Simulation summary

compound, case, theory, remark, desorption reaction energy [eV]
otherwise clean InP(111)A-2×2, "reaction C2H5* → C2H5(g) (desorption of a radical) at a surface In atom, a neighbouring P bears nothing, 1.80 nm² cell", rev-vdW-DF2//r2SCAN+rVV10, not checked against measurements; its electronic state is in doubt, 0.99